Task: estimate the PET-OMat-S (machine-learned potential) result for tetragonal intermetallic Fe2PtPd (P4/mmm).
Answer: cell volume per atom 13.0 Å3/atom